First-principles data

O₂ on unpassivated, bare Ag(111), 0.87 intact molecules per nm²
functional: rev-vdW-DF2
closest bonding distance of adsorbate O to surface Ag: 2.37 Å